First-principles data

r2SCAN predicts that KCu3O2(AsO4)2 (space group C2/m) has a gap slope with pressure of -37.1 meV/GPa, a computed gap slope with log volume of 1.75 eV, a computed least direct gap slope with log volume of 1.49 eV, a log moment slope with log volume of 0.03 and a hydrostatic bulk modulus of 47.1 GPa.

r2SCAN+rVV10 predicts that Y$_3$NiTe (yttrium nickel telluride) (space group C2/m) has an electrons per atom (filled shells, Te 5p) of 4.5 and a band centre from the Fermi level (filled shells, Te 5p) of -4.12 eV.